Computed values

Task: estimate the HSE06 ΔSCF on r2SCAN+rVV10 geometries result for a Si atom (in C3H9Si; bonded to 3 C, and to N of the surface) of the adsorbed product of the step N-H* + SiMe3(NMe2) → N-SiMe3* + HNMe2 on α-cristobalite SiO2(101) with 4.9 NH2 per nm² (coverage 0.61 per nm²) (remark: not checked against measurements; one of several forms of this termination; the surface is metastable, as it has a lower form; the product may have lower forms).
Answer: core-level Si 2p3/2 binding-energy shift (relative to Si bonded to N and 3 C in gaseous SiMe3(NMe2)) -0.88 eV

Task: estimate the r2SCAN ΔSCF on r2SCAN+rVV10 geometries result for a Si atom (bonded to 3 C and Cl) of intact adsorbed SiMe3Cl on hydroxylated monoclinic HfO2(-111), with 2.3 terminal OH and 2.3 bridging OH per nm² (coverage 0.76 per nm²) (remark: not checked against measurements; at best metastable, as a reacted form is lower).
Answer: core-level Si 2p3/2 binding-energy shift (relative to Si bonded to 3 C and Cl in gaseous SiMe3Cl) -0.15 eV, initial-state part of the Si 2p3/2 shift (relative to Si bonded to 3 C and Cl in gaseous SiMe3Cl) 0.87 eV and final-state (screening) part of the Si 2p3/2 shift (relative to Si bonded to 3 C and Cl in gaseous SiMe3Cl) -1.02 eV

Q: What does PBEsol ΔSCF on r2SCAN+rVV10 geometries give for a Si atom (bonded to 2 Cl, and to 3 Ru of the surface) of intact adsorbed SiCl2 on bare Ru(0001) (coverage 0.99 per nm²) (remark: not checked against measurements; at best metastable, as a reacted form is lower)?
A: The core-level Si 2p3/2 binding-energy shift (relative to Si bonded to 2 Cl in gaseous SiCl2, after adding the adsorbate-free surface's work function) is -3.89 eV.

Q: What does r2SCAN ΔSCF on r2SCAN+rVV10 geometries give for a Si atom (in Cl4HOSi2; bonded to 3 Cl and Si) of the adsorbed product of the step O-Si(SiCl3)Cl2* + H2O → O-Si(SiCl3)Cl(OH)* + HCl (earlier: Si2Cl6 binds at O-H and loses Cl as HCl; SiCl3 = trichlorosilyl) on amorphous InGaZnO4 with 6.9 OH groups/nm² (θ = 0.86 nm⁻²) (remark: not checked against measurements; one small patch, and a learned potential made the glass; the surface is metastable, as it has a lower form; the product may have lower forms)?
A: The core-level Si 2p3/2 binding-energy shift (relative to Si bonded to 3 Cl and Si in gaseous Si2Cl6) is -1.40 eV, the initial-state part of the Si 2p3/2 shift (relative to Si bonded to 3 Cl and Si in gaseous Si2Cl6) is -0.63 eV and the final-state (screening) part of the Si 2p3/2 shift (relative to Si bonded to 3 Cl and Si in gaseous Si2Cl6) is -0.77 eV.